Relaxed structures from a DFT study of Mg on Ga's site next to Mn on Ga's site in GaN (P63mc)

They can include metastable forms and reference structures, such as a clean host or a free molecule. Learned potentials proposed many of the starting structures, and made any amorphous part.

A periodic cell (Ga148MgMnN150, charge +1, net moment 2 μB), relaxed in HSE06:
300
Lattice="15.9242 0 0 -7.9621 13.7908 0 0 0 15.534" pbc="T T T"
Ga 3.195 1.813 0.008
Ga 6.377 1.837 0.004
Ga 9.547 1.837 0.004
Ga 12.728 1.813 0.008
Ga 4.789 4.598 0.005
Ga 7.962 4.599 0
Ga 11.135 4.598 0.005
Ga -3.199 7.366 0.006
Ga 0 7.368 0.011
Ga 3.198 7.366 0.006
Ga 6.373 7.357 0.002
Ga 9.55 7.357 0.002
Ga -4.778 10.109 0.001
Ga -1.594 10.116 0.001
Ga 1.594 10.116 0.001
Ga 4.777 10.109 0.001
Ga 7.962 10.116 0.001
Ga -6.359 12.87 -0.001
Ga -3.184 12.869 -0.001
Ga 0 12.871 0
Ga 3.184 12.869 -0.001
Ga 6.358 12.87 -0.001
N -1.581 4.592 1.922
N 1.58 4.592 1.922
N 0 1.848 2.009
N 3.189 1.836 1.956
N 6.371 1.839 1.955
N 9.553 1.839 1.955
N 12.735 1.836 1.956
N 4.774 4.596 1.952
N 7.962 4.596 1.952
N 11.149 4.596 1.952
N -3.184 7.352 1.953
N 0 7.355 1.953
N 3.183 7.352 1.953
N 6.369 7.353 1.953
N 9.555 7.353 1.953
N -4.776 10.11 1.953
N -1.593 10.111 1.952
N 1.592 10.111 1.952
N 4.775 10.11 1.953
N 7.962 10.112 1.953
N -6.368 12.87 1.954
N -3.185 12.87 1.952
N 0 12.871 1.952
N 3.184 12.87 1.952
N 6.368 12.87 1.954
Ga 1.579 0.925 2.588
Ga 4.778 0.917 2.591
Ga 7.962 0.918 2.59
Ga 11.145 0.917 2.591
Ga 14.345 0.925 2.588
Ga 0 3.657 2.599
Ga 3.183 3.67 2.582
Ga 6.37 3.676 2.59
Ga 9.553 3.676 2.59
Ga 12.74 3.67 2.582
Ga -1.591 6.434 2.585
Ga 1.591 6.434 2.585
Ga 4.778 6.435 2.591
Ga 7.962 6.435 2.589
Ga 11.145 6.435 2.591
Ga -3.185 9.195 2.591
Ga 0 9.198 2.591
Ga 3.185 9.195 2.591
Ga 6.37 9.194 2.589
Ga 9.554 9.194 2.589
Ga -4.78 11.953 2.588
Ga -1.593 11.953 2.588
Ga 1.593 11.953 2.588
Ga 4.779 11.953 2.588
Ga 7.962 11.955 2.586
N 4.778 0.919 4.545
N 7.962 0.919 4.543
N 11.145 0.919 4.545
N 3.181 3.679 4.537
N 6.369 3.678 4.543
N 9.555 3.678 4.543
N 12.742 3.679 4.537
N -1.593 6.434 4.537
N 1.592 6.434 4.537
N 4.776 6.435 4.543
N 7.962 6.435 4.542
N 11.147 6.435 4.543
N -3.184 9.192 4.543
N 0 9.192 4.543
N 3.184 9.192 4.543
N 6.369 9.193 4.542
N 9.554 9.193 4.542
N -4.776 11.95 4.543
N 4.776 11.95 4.543
N -1.592 11.951 4.541
N 1.592 11.951 4.541
N 7.962 11.952 4.543
N 1.599 0.916 4.552
N 14.325 0.916 4.552
N 0 3.688 4.554
Ga 0 1.834 5.161
Ga 3.185 1.837 5.176
Ga 6.37 1.838 5.176
Ga 9.553 1.838 5.176
Ga 12.739 1.837 5.176
Ga -1.595 4.599 5.176
Ga 1.595 4.599 5.176
Ga 4.776 4.596 5.174
Ga 7.962 4.597 5.177
Ga 11.147 4.596 5.174
Ga -3.186 7.355 5.175
Ga 0 7.354 5.173
Ga 3.185 7.355 5.175
Ga 6.37 7.356 5.176
Ga 9.553 7.356 5.176
Ga -4.778 10.113 5.176
Ga -1.593 10.114 5.176
Ga 1.593 10.114 5.176
Ga 4.778 10.113 5.176
Ga 7.962 10.114 5.174
Ga -6.369 12.87 5.177
Ga -3.185 12.87 5.175
Ga 0 12.871 5.176
Ga 3.185 12.87 5.175
Ga 6.368 12.87 5.177
N 0 1.837 7.127
N 3.184 1.841 7.137
N 6.37 1.84 7.131
N 9.554 1.84 7.131
N 12.739 1.841 7.137
N -1.596 4.6 7.134
N 1.596 4.6 7.134
N 4.776 4.596 7.132
N 7.962 4.597 7.131
N 11.148 4.596 7.132
N -3.184 7.354 7.132
N 0 7.354 7.133
N 3.183 7.354 7.132
N 6.369 7.355 7.13
N 9.554 7.354 7.13
N -4.778 10.112 7.131
N -1.593 10.113 7.131
N 1.592 10.113 7.131
N 4.777 10.112 7.131
N 7.962 10.112 7.129
N -6.37 12.872 7.135
N -3.185 12.871 7.13
N 0 12.871 7.13
N 3.184 12.871 7.13
N 6.369 12.872 7.135
Ga 0 3.675 7.731
Ga 1.591 0.918 7.759
Ga 4.78 0.917 7.761
Ga 7.962 0.919 7.763
Ga 11.143 0.917 7.761
Ga 14.332 0.918 7.759
Ga 3.188 3.678 7.761
Ga 6.371 3.677 7.763
Ga 9.553 3.677 7.763
Ga 12.736 3.678 7.761
Ga -1.594 6.439 7.761
Ga 1.593 6.439 7.761
Ga 4.779 6.437 7.762
Ga 7.962 6.436 7.764
Ga 11.145 6.437 7.762
Ga -3.186 9.196 7.763
Ga 0 9.198 7.761
Ga 3.185 9.196 7.763
Ga 6.37 9.194 7.763
Ga 9.553 9.194 7.763
Ga 7.962 11.949 7.762
Ga -4.776 11.951 7.763
Ga -1.592 11.953 7.763
Ga 1.592 11.953 7.763
Ga 4.776 11.951 7.763
N 1.585 0.927 9.732
N 4.777 0.919 9.716
N 7.962 0.92 9.717
N 11.146 0.919 9.716
N 14.339 0.927 9.732
N 0 3.678 9.698
N 3.177 3.682 9.73
N 6.366 3.679 9.72
N 9.557 3.679 9.72
N 12.746 3.681 9.73
N -1.59 6.431 9.731
N 1.589 6.431 9.731
N 4.776 6.436 9.719
N 7.962 6.436 9.719
N 11.147 6.436 9.719
N -3.184 9.192 9.72
N 0 9.194 9.718
N 3.184 9.192 9.72
N 6.37 9.194 9.718
N 9.554 9.194 9.718
N -4.778 11.954 9.719
N -1.593 11.952 9.718
N 1.592 11.952 9.718
N 4.778 11.954 9.719
N 7.962 11.951 9.716
Ga 3.192 1.835 10.347
Ga 12.732 1.835 10.347
Ga 0 1.852 10.321
Ga -1.582 4.593 10.307
Ga 1.581 4.593 10.307
Ga -3.19 7.357 10.349
Ga 0 7.366 10.35
Ga 3.19 7.357 10.349
Ga -6.373 12.867 10.348
Ga 6.372 12.867 10.348
Ga 6.371 1.838 10.351
Ga 9.553 1.838 10.351
Ga 4.779 4.601 10.35
Ga 7.962 4.598 10.351
Ga 11.144 4.601 10.35
Ga 6.371 7.357 10.352
Ga 9.552 7.357 10.352
Ga -4.78 10.114 10.351
Ga -1.594 10.116 10.352
Ga 1.593 10.116 10.352
Ga 4.779 10.114 10.351
Ga 7.962 10.113 10.353
Ga -3.185 12.87 10.353
Ga 0 12.872 10.353
Ga 3.184 12.87 10.353
N 3.194 1.841 12.295
N 6.371 1.842 12.304
N 9.553 1.842 12.304
N 12.73 1.84 12.295
N -1.491 4.548 12.337
N 1.49 4.548 12.337
N 4.754 4.597 12.308
N 7.962 4.598 12.306
N 11.17 4.597 12.308
N -3.175 7.337 12.306
N 3.174 7.337 12.307
N 0 7.361 12.306
N 6.366 7.353 12.307
N 9.558 7.353 12.307
N -4.778 10.111 12.305
N -1.595 10.112 12.306
N 1.594 10.112 12.306
N 4.778 10.111 12.305
N 7.962 10.116 12.307
N -6.38 12.884 12.297
N -3.188 12.871 12.306
N 0 12.872 12.307
N 3.187 12.871 12.306
N 6.379 12.884 12.298
N -0.001 1.967 12.363
Ga 4.792 0.913 12.949
Ga 7.962 0.919 12.945
Ga 11.132 0.913 12.949
Mn -0.001 3.687 12.935
Ga 6.37 3.675 12.944
Ga 9.553 3.675 12.944
Ga 4.779 6.437 12.95
Ga 7.962 6.437 12.945
Ga 11.144 6.437 12.95
Ga -3.186 9.197 12.944
Ga 0 9.213 12.947
Ga 3.185 9.197 12.944
Ga 6.371 9.194 12.946
Ga 9.552 9.194 12.946
Ga -4.778 11.951 12.948
Ga -1.593 11.954 12.945
Ga 1.593 11.954 12.945
Ga 4.777 11.951 12.948
Ga 1.651 0.902 12.983
Ga 14.272 0.902 12.983
Ga 3.206 3.643 12.962
Ga 12.718 3.643 12.962
Ga -1.579 6.473 12.962
Ga 1.578 6.473 12.962
Ga 7.962 11.953 12.952
N 0 3.785 14.683
N 1.673 0.878 14.874
N 4.799 0.919 14.896
N 7.962 0.919 14.895
N 11.125 0.919 14.896
N 14.251 0.878 14.874
N 3.189 3.673 14.894
N 6.37 3.678 14.894
N 9.553 3.678 14.894
N 12.735 3.673 14.894
N 4.777 6.434 14.898
N 7.962 6.435 14.896
N 11.146 6.434 14.898
N -1.597 6.451 14.895
N 1.596 6.451 14.895
N -3.183 9.191 14.894
N 0 9.194 14.896
N 3.182 9.191 14.894
N 6.37 9.191 14.897
N 9.554 9.191 14.897
N -4.768 11.935 14.894
N -1.591 11.95 14.895
N 1.59 11.95 14.895
N 4.767 11.935 14.895
N 7.962 11.952 14.898
Mg 0 1.804 15.51
Ga -1.637 4.627 15.519
Ga 1.636 4.627 15.519

A periodic cell (Ga148MgMnN150, net moment 3 μB), relaxed in HSE06:
300
Lattice="15.9242 0 0 -7.9621 13.7908 0 0 0 15.534" pbc="T T T"
Ga 0.001 1.834 0
Ga 3.183 1.839 0
Ga 9.556 1.847 0.003
Ga 12.741 1.838 0.002
Ga -1.598 4.588 0.003
Ga 1.594 4.583 0.002
Ga 4.775 4.598 -0.001
Ga 7.96 4.599 -0.001
Ga 11.141 4.592 0.003
Ga -3.207 7.356 -0.001
Ga 3.186 7.355 0
Ga 6.368 7.357 -0.001
Ga 4.79 10.119 0.002
Ga 7.961 10.115 0
Ga -6.363 12.868 -0.001
Ga -0.012 12.891 -0.001
Ga 3.19 12.881 0.003
Ga 6.374 12.873 0
N 0 7.363 1.923
N 3.183 7.356 1.95
N 1.585 10.109 1.923
N 0 1.838 1.953
N 3.184 1.841 1.954
N 6.369 1.841 1.952
N 9.555 1.841 1.955
N 12.74 1.839 1.954
N -1.592 4.596 1.954
N 1.591 4.597 1.953
N 4.775 4.599 1.952
N 7.96 4.598 1.952
N 11.145 4.595 1.955
N -3.19 7.351 1.954
N 6.367 7.357 1.952
N 9.552 7.355 1.952
N -4.778 10.111 1.953
N -1.584 10.108 2.008
N 4.777 10.115 1.953
N 7.96 10.114 1.954
N -6.369 12.871 1.953
N -3.184 12.873 1.953
N 0.001 12.878 1.954
N 3.186 12.872 1.954
N 6.37 12.872 1.953
Ga 1.594 0.918 2.587
Ga 4.778 0.916 2.586
Ga 7.961 0.92 2.588
Ga 11.146 0.921 2.589
Ga 14.332 0.919 2.589
Ga -0.001 3.676 2.589
Ga 3.184 3.677 2.589
Ga 6.368 3.678 2.587
Ga 9.552 3.679 2.589
Ga 12.738 3.678 2.589
Ga -1.596 6.441 2.578
Ga 1.588 6.439 2.58
Ga 4.776 6.437 2.588
Ga 7.961 6.437 2.587
Ga 11.146 6.437 2.588
Ga -3.169 9.201 2.584
Ga -0.014 9.202 2.591
Ga 3.18 9.196 2.58
Ga 6.37 9.195 2.589
Ga 9.558 9.195 2.586
Ga -4.772 11.949 2.583
Ga -1.591 11.935 2.584
Ga 1.586 11.952 2.578
Ga 4.778 11.954 2.589
Ga 7.964 11.952 2.587
N 1.592 0.92 4.541
N 4.776 0.921 4.542
N 7.962 0.922 4.543
N 11.147 0.92 4.542
N 14.332 0.92 4.542
N 0 3.677 4.542
N 3.184 3.679 4.543
N 6.368 3.679 4.541
N 9.553 3.679 4.542
N 12.739 3.678 4.542
N -1.59 6.437 4.536
N 1.59 6.436 4.535
N 4.774 6.438 4.542
N 7.96 6.437 4.541
N 11.145 6.435 4.543
N 3.184 9.196 4.535
N 6.368 9.195 4.543
N 9.553 9.194 4.542
N 1.592 11.949 4.536
N -4.776 11.952 4.542
N 4.778 11.953 4.542
N 7.962 11.952 4.541
N -3.19 9.19 4.551
N 0.01 9.188 4.551
N -1.591 11.958 4.551
Ga 0.001 1.838 5.176
Ga 3.185 1.839 5.175
Ga 6.368 1.84 5.175
Ga 9.554 1.84 5.175
Ga 12.74 1.839 5.176
Ga -1.593 4.599 5.173
Ga 1.592 4.598 5.175
Ga 4.776 4.598 5.176
Ga 7.96 4.598 5.176
Ga 11.145 4.597 5.175
Ga -3.186 7.356 5.174
Ga 0 7.354 5.178
Ga 3.181 7.357 5.173
Ga 6.368 7.356 5.176
Ga 9.553 7.356 5.175
Ga -4.776 10.112 5.176
Ga -1.592 10.113 5.163
Ga 1.593 10.114 5.178
Ga 4.776 10.114 5.175
Ga 7.963 10.114 5.175
Ga -6.367 12.87 5.174
Ga -3.183 12.871 5.176
Ga -0.001 12.872 5.174
Ga 3.183 12.871 5.173
Ga 6.371 12.872 5.176
N 0 1.839 7.13
N 3.185 1.839 7.13
N 6.369 1.841 7.129
N 9.555 1.84 7.129
N 12.74 1.839 7.129
N -1.593 4.597 7.128
N 1.592 4.599 7.131
N 4.775 4.599 7.131
N 7.96 4.598 7.13
N 11.146 4.596 7.129
N -3.185 7.353 7.133
N 0 7.352 7.134
N 3.181 7.358 7.132
N 6.367 7.356 7.131
N 9.552 7.355 7.129
N -4.776 10.112 7.134
N -1.589 10.112 7.13
N 1.595 10.115 7.134
N 4.775 10.113 7.131
N 7.962 10.114 7.13
N -6.369 12.871 7.129
N -3.183 12.871 7.134
N 0.002 12.872 7.133
N 3.185 12.872 7.128
N 6.37 12.871 7.13
Ga 1.593 0.918 7.764
Ga 4.778 0.92 7.764
Ga 7.962 0.923 7.762
Ga 11.146 0.921 7.763
Ga 14.332 0.919 7.764
Ga -0.001 3.677 7.763
Ga 3.184 3.677 7.764
Ga 6.368 3.679 7.765
Ga 9.553 3.679 7.764
Ga 12.738 3.677 7.763
Ga -1.594 6.433 7.764
Ga 1.591 6.435 7.768
Ga 4.775 6.437 7.765
Ga 7.96 6.437 7.765
Ga 11.144 6.435 7.762
Ga -3.182 9.194 7.762
Ga 0.002 9.193 7.757
Ga 3.185 9.196 7.768
Ga 6.37 9.195 7.764
Ga 9.554 9.194 7.764
Ga -4.777 11.952 7.763
Ga -1.591 11.95 7.762
Ga 1.594 11.955 7.764
Ga 4.778 11.954 7.763
Ga 7.963 11.952 7.764
N 1.593 0.918 9.718
N 4.779 0.918 9.717
N 7.961 0.924 9.715
N 11.146 0.922 9.716
N 14.332 0.919 9.718
N -0.001 3.676 9.718
N 3.183 3.678 9.719
N 6.367 3.68 9.718
N 9.551 3.68 9.717
N 12.737 3.677 9.716
N -1.594 6.432 9.72
N 1.587 6.437 9.728
N 4.772 6.439 9.72
N 7.959 6.438 9.718
N 11.143 6.435 9.715
N -3.175 9.193 9.727
N 0.008 9.189 9.723
N 3.182 9.198 9.728
N 6.369 9.196 9.719
N 9.556 9.193 9.717
N -1.587 11.944 9.727
N -4.776 11.951 9.715
N 1.595 11.956 9.72
N 4.778 11.954 9.718
N 7.964 11.952 9.718
Ga -1.58 10.106 10.339
Ga 0.001 1.836 10.354
Ga 3.185 1.837 10.353
Ga 6.368 1.841 10.354
Ga 9.554 1.842 10.353
Ga 12.739 1.839 10.352
Ga -1.595 4.59 10.354
Ga 1.59 4.593 10.354
Ga 4.775 4.598 10.354
Ga 7.96 4.599 10.354
Ga 11.144 4.596 10.353
Ga -3.191 7.348 10.351
Ga -0.008 7.348 10.35
Ga 3.183 7.357 10.357
Ga 6.367 7.357 10.354
Ga 9.552 7.355 10.354
Ga -4.776 10.114 10.351
Ga 1.594 10.124 10.35
Ga 4.78 10.118 10.354
Ga 7.964 10.114 10.353
Ga -6.367 12.87 10.355
Ga -3.185 12.87 10.351
Ga 0.004 12.88 10.351
Ga 3.19 12.878 10.354
Ga 6.373 12.872 10.354
N 0.003 1.835 12.307
N 3.185 1.837 12.305
N 6.367 1.842 12.307
N 9.557 1.844 12.305
N 12.742 1.837 12.305
N -1.598 4.582 12.306
N 1.586 4.598 12.307
N 4.771 4.601 12.307
N 7.958 4.6 12.307
N 11.143 4.593 12.305
N -3.195 7.336 12.295
N -0.041 7.351 12.331
N 3.172 7.363 12.31
N 6.363 7.359 12.307
N 9.55 7.356 12.307
N -4.764 10.112 12.297
N -1.53 10.077 12.346
N 4.773 10.118 12.307
N 7.964 10.114 12.305
N 1.576 10.151 12.331
N -6.363 12.868 12.307
N -3.177 12.861 12.297
N 0.012 12.89 12.295
N 3.195 12.884 12.306
N 6.374 12.871 12.307
Ga 1.595 0.915 12.945
Ga 4.779 0.916 12.947
Ga 7.963 0.934 12.948
Ga 11.149 0.929 12.945
Ga 14.334 0.919 12.944
Ga -0.004 3.671 12.946
Ga 3.184 3.675 12.945
Ga 6.365 3.681 12.945
Ga 9.55 3.68 12.945
Ga 12.732 3.671 12.945
Ga 4.773 6.438 12.945
Ga 7.957 6.438 12.945
Ga 11.135 6.428 12.948
Mn 0.01 9.188 12.93
Ga 6.372 9.196 12.945
Ga 9.558 9.194 12.947
Ga -4.769 11.947 12.949
Ga 4.781 11.959 12.946
Ga 7.967 11.952 12.945
Ga -1.625 6.41 12.952
Ga 1.593 6.429 12.952
Ga -3.208 9.155 12.97
Ga 3.191 9.197 12.952
Ga -1.57 11.992 12.97
Ga 1.598 11.994 12.952
N 0.11 9.13 14.732
N 1.592 0.918 14.897
N 4.769 0.935 14.896
N 7.972 0.943 14.897
N 11.149 0.925 14.897
N 14.332 0.92 14.896
N -0.002 3.674 14.898
N 3.184 3.677 14.896
N 6.366 3.683 14.896
N 9.551 3.68 14.896
N 12.735 3.674 14.897
N -1.606 6.423 14.897
N 1.602 6.417 14.895
N 4.775 6.437 14.896
N 7.956 6.436 14.896
N 11.131 6.416 14.897
N -3.257 9.142 14.87
N 3.206 9.195 14.895
N 6.37 9.195 14.896
N 9.537 9.194 14.896
N -4.774 11.95 14.897
N -1.584 12.041 14.87
N 1.597 11.97 14.897
N 4.779 11.956 14.898
N 7.963 11.954 14.897
Ga 6.368 1.841 15.531
Ga -0.001 7.318 15.505
Ga 9.551 7.356 15.531
Ga -4.775 10.1 15.528
Mg -1.603 10.119 15.5
Ga 1.624 10.133 15.505
Ga -3.172 12.877 15.528

A periodic cell (Ga148MgMnN150, charge -1, net moment 4 μB), relaxed in HSE06:
300
Lattice="15.9242 0 0 -7.9621 13.7908 0 0 0 15.534" pbc="T T T"
Ga 0.001 1.835 0
Ga 3.186 1.836 0
Ga 9.557 1.843 0
Ga 12.741 1.838 0.001
Ga -1.594 4.595 0.002
Ga 1.599 4.581 0.004
Ga 4.778 4.595 -0.001
Ga 11.145 4.593 0
Ga 3.189 7.353 -0.001
Ga 6.372 7.355 -0.001
Ga 4.794 10.116 0.004
Ga 7.965 10.114 0
Ga 3.186 12.874 0.002
Ga 6.373 12.872 0
N 0.006 7.349 1.948
N -4.776 10.11 1.948
N 1.601 10.111 1.948
N -3.182 12.871 1.948
N 0.001 1.837 1.954
N 3.185 1.838 1.955
N 6.371 1.84 1.951
N 9.557 1.84 1.955
N 12.741 1.838 1.955
N -1.591 4.592 1.956
N 1.595 4.591 1.958
N 4.778 4.596 1.954
N 7.962 4.597 1.953
N 11.147 4.594 1.955
N -3.186 7.35 1.95
N 3.188 7.353 1.955
N 6.37 7.355 1.954
N 9.554 7.354 1.951
N -1.58 10.106 2.006
N 4.784 10.114 1.958
N 7.963 10.113 1.955
N -6.368 12.87 1.951
N 0.004 12.875 1.951
N 3.189 12.872 1.956
N 6.372 12.872 1.954
Ga 1.595 0.916 2.586
Ga 4.78 0.912 2.582
Ga 7.962 0.915 2.583
Ga 11.147 0.919 2.588
Ga 14.333 0.918 2.589
Ga 0.001 3.676 2.59
Ga 3.187 3.674 2.59
Ga 6.37 3.675 2.586
Ga 9.555 3.677 2.588
Ga 12.74 3.678 2.588
Ga -1.592 6.44 2.579
Ga 1.593 6.435 2.587
Ga 4.778 6.435 2.589
Ga 7.964 6.436 2.586
Ga 11.151 6.438 2.583
Ga -3.164 9.201 2.577
Ga -0.007 9.198 2.585
Ga 3.186 9.194 2.587
Ga 6.373 9.194 2.59
Ga 9.563 9.195 2.582
Ga -4.769 11.947 2.576
Ga -1.588 11.93 2.577
Ga 1.589 11.95 2.579
Ga 4.779 11.952 2.59
Ga 7.966 11.951 2.586
N 1.592 0.919 4.541
N 4.777 0.921 4.539
N 7.963 0.922 4.54
N 11.148 0.92 4.543
N 14.332 0.919 4.543
N 0 3.676 4.544
N 3.185 3.678 4.544
N 6.369 3.679 4.541
N 9.554 3.678 4.542
N 12.739 3.677 4.543
N -1.591 6.435 4.539
N 1.594 6.434 4.543
N 4.777 6.436 4.544
N 7.961 6.436 4.541
N 11.145 6.433 4.54
N -3.19 9.189 4.546
N 3.188 9.193 4.543
N 6.37 9.193 4.544
N 9.552 9.193 4.539
N -4.777 11.952 4.535
N -1.591 11.959 4.546
N 1.594 11.951 4.539
N 4.778 11.952 4.544
N 7.962 11.952 4.541
N 0.011 9.187 4.551
Ga 0.001 1.838 5.178
Ga 3.186 1.838 5.175
Ga 6.369 1.838 5.173
Ga 9.554 1.839 5.175
Ga 12.739 1.839 5.177
Ga -1.592 4.599 5.175
Ga 1.592 4.598 5.179
Ga 4.777 4.597 5.178
Ga 7.961 4.597 5.176
Ga 11.146 4.598 5.175
Ga -3.185 7.356 5.172
Ga 0.001 7.356 5.179
Ga 3.183 7.356 5.179
Ga 6.369 7.355 5.178
Ga 9.555 7.356 5.173
Ga -4.776 10.112 5.17
Ga -1.59 10.112 5.16
Ga 1.592 10.112 5.179
Ga 4.777 10.113 5.179
Ga 7.963 10.113 5.175
Ga -6.367 12.87 5.173
Ga -3.183 12.871 5.17
Ga -0.001 12.871 5.172
Ga 3.183 12.87 5.175
Ga 6.37 12.871 5.178
N -0.001 1.84 7.131
N 3.183 1.841 7.128
N 6.368 1.841 7.127
N 9.554 1.841 7.128
N 12.739 1.839 7.13
N -1.594 4.596 7.129
N 1.591 4.599 7.133
N 4.775 4.599 7.131
N 7.96 4.598 7.13
N 11.145 4.596 7.128
N -3.187 7.351 7.126
N -0.002 7.355 7.134
N 3.181 7.357 7.135
N 6.367 7.356 7.131
N 9.551 7.355 7.127
N -4.782 10.115 7.124
N -1.592 10.113 7.124
N 1.592 10.115 7.134
N 4.774 10.114 7.133
N 7.959 10.114 7.128
N -6.372 12.873 7.126
N -3.188 12.875 7.124
N 0.002 12.875 7.126
N 3.185 12.873 7.129
N 6.368 12.872 7.131
Ga 1.592 0.919 7.765
Ga 4.776 0.92 7.762
Ga 7.961 0.921 7.763
Ga 11.145 0.92 7.765
Ga 14.331 0.92 7.767
Ga -0.002 3.679 7.768
Ga 3.183 3.679 7.767
Ga 6.368 3.678 7.766
Ga 9.553 3.678 7.765
Ga 12.738 3.679 7.765
Ga -1.595 6.436 7.766
Ga 1.588 6.438 7.773
Ga 4.773 6.438 7.769
Ga 7.96 6.437 7.766
Ga 11.145 6.436 7.763
Ga -3.187 9.194 7.755
Ga -0.003 9.196 7.772
Ga 3.18 9.197 7.773
Ga 6.368 9.195 7.767
Ga 9.553 9.195 7.762
Ga -4.778 11.952 7.76
Ga -1.594 11.954 7.755
Ga 1.591 11.954 7.766
Ga 4.775 11.953 7.768
Ga 7.962 11.953 7.765
N 1.59 0.921 9.717
N 4.774 0.926 9.713
N 7.96 0.926 9.714
N 11.145 0.922 9.717
N 14.33 0.92 9.72
N -0.003 3.678 9.72
N 3.182 3.68 9.719
N 6.366 3.681 9.719
N 9.551 3.68 9.717
N 12.736 3.678 9.717
N -1.597 6.433 9.716
N 1.585 6.439 9.727
N 4.771 6.439 9.722
N 7.957 6.437 9.719
N 11.14 6.434 9.714
N -3.195 9.19 9.702
N -0.005 9.197 9.73
N 3.179 9.198 9.727
N 6.365 9.195 9.719
N 9.548 9.193 9.713
N -4.781 11.954 9.71
N -1.595 11.963 9.702
N 1.592 11.958 9.716
N 4.775 11.954 9.72
N 7.96 11.953 9.717
Ga -4.782 10.114 10.349
Ga -3.188 12.875 10.349
Ga -0.001 1.84 10.357
Ga 3.183 1.84 10.355
Ga 6.367 1.84 10.355
Ga 9.552 1.841 10.355
Ga 12.737 1.84 10.356
Ga -1.597 4.597 10.359
Ga 1.589 4.599 10.36
Ga 4.773 4.6 10.357
Ga 7.959 4.599 10.356
Ga 11.144 4.598 10.355
Ga -3.19 7.355 10.351
Ga -0.013 7.355 10.373
Ga 3.177 7.36 10.364
Ga 6.365 7.357 10.357
Ga 9.552 7.357 10.355
Ga -1.613 10.125 10.351
Ga 1.586 10.124 10.373
Ga 4.774 10.116 10.36
Ga 7.96 10.114 10.355
Ga -6.369 12.871 10.355
Ga -0.003 12.876 10.351
Ga 3.182 12.875 10.359
Ga 6.369 12.872 10.357
N -0.001 1.837 12.309
N 3.181 1.842 12.306
N 6.367 1.844 12.306
N 9.554 1.844 12.306
N 12.74 1.839 12.307
N -1.602 4.58 12.309
N 1.594 4.588 12.31
N 4.774 4.6 12.309
N 7.959 4.599 12.308
N 11.142 4.594 12.306
N -3.195 7.343 12.293
N -0.023 7.299 12.325
N 3.177 7.36 12.315
N 6.366 7.356 12.309
N 9.549 7.355 12.306
N -4.799 10.117 12.292
N -1.644 10.143 12.274
N 4.785 10.117 12.31
N 7.958 10.115 12.306
N 1.629 10.161 12.325
N -6.373 12.873 12.306
N -3.199 12.888 12.292
N 0.006 12.886 12.293
N 3.195 12.888 12.309
N 6.371 12.873 12.309
Ga 1.593 0.918 12.944
Ga 4.774 0.921 12.946
Ga 7.96 0.922 12.946
Ga 11.147 0.927 12.946
Ga 14.331 0.92 12.944
Ga -0.003 3.677 12.946
Ga 3.184 3.675 12.947
Ga 6.367 3.679 12.945
Ga 9.552 3.679 12.945
Ga 12.733 3.673 12.946
Ga 4.771 6.439 12.947
Ga 7.959 6.437 12.945
Ga 11.143 6.436 12.945
Ga -3.201 9.191 12.942
Ga 6.371 9.196 12.947
Ga 9.552 9.196 12.946
Ga -4.774 11.95 12.939
Ga -1.598 11.967 12.942
Ga 4.777 11.955 12.946
Ga 7.963 11.952 12.944
Ga -1.613 6.421 12.951
Ga 1.585 6.429 12.954
Mn 0.004 9.192 12.952
Ga 3.187 9.204 12.955
Ga 1.595 11.977 12.951
N 0.14 9.113 14.827
N 1.592 0.918 14.898
N 4.77 0.935 14.896
N 7.974 0.939 14.896
N 11.15 0.923 14.9
N 14.332 0.919 14.898
N 0 3.672 14.9
N 3.189 3.672 14.899
N 6.37 3.68 14.898
N 9.554 3.678 14.898
N 12.738 3.673 14.9
N -1.595 6.425 14.903
N 1.616 6.403 14.903
N 4.783 6.433 14.899
N 7.961 6.434 14.898
N 11.136 6.416 14.896
N -3.255 9.145 14.857
N 3.225 9.19 14.903
N 6.377 9.193 14.899
N 9.538 9.193 14.896
N -4.776 11.951 14.892
N -1.585 12.037 14.857
N 1.601 11.959 14.903
N 4.782 11.955 14.9
N 7.963 11.953 14.898
Ga 6.371 1.836 15.528
Ga 7.963 4.597 15.532
Ga 0.022 7.33 15.521
Ga -3.196 7.363 15.521
Ga 9.557 7.356 15.528
Ga -4.766 10.097 15.517
Mg -1.578 10.105 15.484
Ga 1.625 10.107 15.521
Ga -6.361 12.866 15.529
Ga -3.166 12.87 15.517
Ga -0.012 12.877 15.521
